Computed values

Within GGA-PBEsol, substitutional ruthenium on the rhodium site (Ru_{Rh}) in hexagonal WRh3 [P6_3/mmc] (1 of 18 replaced) is found to have a density of states N(E) averaged over approximately EF ± 0.4 eV of 0.672 states/eV per atom.

Within r²SCAN, BaZn2Bi2 [P-3m1] is found to have a density of states N(E) averaged over approximately EF ± 0.4 eV of 0.072 states/eV per atom.

Within r²SCAN, a neutral iridium antisite on the cobalt site (Ir_{Co}) (next to 4 Fe and 8 Ir) in tetragonal FeIr4Co3 [I4/mmm] (supercell of 32 atoms) is found to have a density of states N(E) averaged over approximately EF ± 0.4 eV of 1.159 states/eV per atom, a spin polarization P close to the Fermi level of -5.40 %, a total spin magnetic moment of the cell of 39.34 Bohr magnetons and a maximum spin magnetic moment on a single atom of 3.158 Bohr magnetons.

Within revTPSS, a neutral Ni-on-Co antisite in NiCo2Te4 [I41/amd] (28-atom cell) is found to have a density of states N(E) averaged over approximately EF ± 0.4 eV of 0.425 states/eV per atom.

C15 NbCr2 was studied in HSEsol, where its density of states N(E) averaged over approximately EF ± 0.4 eV equals 0.678 states/eV per atom.

Within MS-PBEl, Sr2Pt3Al4Ge [P-4m2] is found to have a density of states N(E) averaged over approximately EF ± 0.4 eV of 0.476 states/eV per atom.

Sr4Se3 [C2/m] was studied in r²SCAN, where its density of states N(E) averaged over approximately EF ± 0.4 eV equals 0.229 states/eV per atom.

Within HISS, cubic Ba3Pt4Sn4 [I-43m] is found to have a density of states N(E) averaged over approximately EF ± 0.4 eV of 0.512 states/eV per atom, a polycrystalline shear modulus in the Voigt-Reuss-Hill approximation of 9.93 GPa, a Young's modulus (Voigt–Reuss–Hill average) of 28.56 GPa, an elastic stiffness constant C11 of 121.2 GPa, an elastic stiffness constant C12 of 53.92 GPa and an elastic stiffness constant C44 of 2.95 GPa.